compound & symmetry & system & theory & remark & result & measured \\
\hline
Rh7Ga & Fm-3m, no. 225 & +1.6% uniaxial deformation along [001] & HSE06 & - & average DOS within approximately ±0.2 eV of the Fermi level 0.808 states/eV per atom; strain energy 2.680 meV per atom; σ (uniaxial, tension positive) 4.033 GPa & - \\
Zn4SSeTe2 & Cm, no. 8 & - & PBEsol & without LO-TO splitting & ω_max(Γ) 299 cm^-1 & - \\
KRbMg3GeP4 & P2 & +2.4% uniaxial strain along [001] & r²SCAN & - & strain energy 1.179 meV per atom; σ (uniaxial, tension positive) 0.597 GPa & - \\
Pd2AgAs & Fm-3m, no. 225 & - & PBEsol & - & average DOS within approximately ±0.2 eV of the Fermi level 0.420 states/eV per atom; mean Fermi velocity ⟨v_F⟩ 6.497 10⁵ m/s; direction-averaged Drude plasma frequency 5.722 eV; direction-averaged ρλ 10.42 10⁻¹⁶ Ω m² & - \\
La3Ga2 & I4/mmm, no. 139 & (001) plane strained biaxially by +3% & r²SCAN+SOC & - & calculated energy gap 0.0 eV & - \\
SnZrS2Te2 & Cm & - & rVV10 & - & incompressibility 28 GPa & - \\
Ga2AlP2As & I-4m2, no. 119 & (001) plane strained biaxially by -1.5% & GFN1-xTB (tight binding) & - & strain energy 3.247 meV per atom; mean in-plane stress σ_∥ (positive = tensile) -1.558 GPa & - \\
LiSrAs & P-6m2, no. 187 & keeping the LiSrP lattice & PBEsol+D3 & - & calculated lowest direct band-gap energy E_dir 0.884 eV & - \\
1T-hafnium(IV) telluride & - & pressurized to 1 GPa & HSE06+D3(BJ) & - & wavenumber of the lowest-lying optical phonon at the Brillouin zone centre (negative if imaginary) 108.6 cm^-1 & - \\
ordered Ge0.125Si0.875 & R3, no. 146 & keeping the SnSi7 lattice & GFN1-xTB (tight binding) & - & average DOS within approximately ±0.2 eV of the Fermi level 0.109 states/eV per atom & - \\
Y2Cu2GeSn & P-6m2, no. 187 & - & PBEsol & - & V/N 20 A^3/atom & - \\
anatase titanium(IV) oxide & - & - & PBEsol & - & incompressibility 191 GPa & bulk modulus = 179 GPa (anatase, isothermal, high-pressure compression) \\